r2SCAN predicts that an O atom (bonded to 2 In and 1 Ga; 3.17 Å from the defect) at an O vacancy holding one H (charge -1; as H on metal; the missing O was bonded to 2 In and 1 Ga; nearest metals In at 1.9 Å, In at 2.5 Å, Ga at 3.1 Å, Ga at 3.7 Å and Ga at 3.8 Å) in amorphous InGaZnO₄ (remark: not checked against measurements; a learned potential made the glass; it may ionize in a larger cell; metals trap two of the electrons, and in HSE06 such forms are almost never as stable as charge +1; without the cell's charged background, about 0.2 eV higher per unit of positive charge; with the core hole its sign may differ) has an initial-state O 1s binding-energy shift (relative to its element's mean in the defect-free film) of -0.36 eV and an initial-state O 1s binding-energy shift (relative to the same atom without the defect) of -0.06 eV.